Calculated properties

compound	system	method	remark	surface segregation energy from a substitutional site in bulk MoSi2 to the TiN fracture surface (negative if favorable) [eV]
Co occupying Mo sites at the coincidence-lattice interface of tetragonal MoSi2(110) against Ti-terminated TiN(111)	one solute atom per 0.71 nm², matched at 4:9 surface cells, rotated by 0.1°, TiN strained by 0.9% and 0.6%	DFT-r2SCAN	not checked against measurements; an idealized interface, with no sites tried inside the TiN; the conductor would break within itself first	0.34